First-principles data

Formula & Symmetry & System & Functional & Calculated band gap [eV] & measured \\
\hline
MoCoGaC & P-6m2 & - & HSE06 & 0.00 & - \\
PbHg$_{4}$Se$_{5}$ & I-4m2 & - & HSE06 & 0.50 & - \\
Fe$_{4}$CoNi$_{15}$ & P4/mmm & - & HSE06 & 0.00 & - \\
C$_{2}$H$_{8}$MgN$_{2}$O$_{4}$S$_{2}$ & P2$_{1}$/c & at 4 gigapascals & HSE06+D3 & 5.34 & - \\
ScTa6Nb2 & P-3m1 & -2% uniaxial strain along [11-20] & PBEsol & 0.00 & - \\
ZnS & P3m1 & -2.4% biaxial strain parallel to (11-20), zero out-of-plane strain & MVS & 3.56 & unstrained ZnS (phase not stated): band gap = 3.54 eV (bulk) \\
CoNi$_{2}$Ag$_{3}$Pt$_{6}$ & Pm & - & PBEsol & 0.00 & - \\
AlSCl & R3m & uniaxial strain ε = +0.8% along [11-20] & HSE06+D3 & 4.80 & - \\